Formula; Space group; Theory; Result
NbTiSi2; Amm2; HSE06; bulk modulus B_0 183 GPa
HgBiSbF8; Cm; r2SCAN; "crystallographic density D_x 6.468 g/cm³; average nearest-neighbor distance ⟨d_NN⟩ 2.122 Å; length of lattice vector b 7.347 Å; c lattice constant 4.820 Å; cell angle beta (conventional cell) 110.2 degrees; average nearest-neighbor distance around Bi (CN = 8) 2.441 Å"
BaSr2Te3; P-3m1; PBEsol; "lowest optical-branch frequency at the BZ center (negative for an imaginary mode) 60.00 cm^-1; direction-averaged lattice contribution to the thermal conductivity at room temperature 5.758 W/(m K); lattice thermal conductivity perpendicular to the c axis at room temperature 5.704 W/(m K); κ_L along the c axis at room temperature 5.867 W/(m K); mean phonon thermal conductivity κ_ph at room temperature, excluding phonon-isotope scattering 5.908 W/(m K)"
TiMo3Si2; Fmm2; PBEsol; E_f -0.5 eV/atom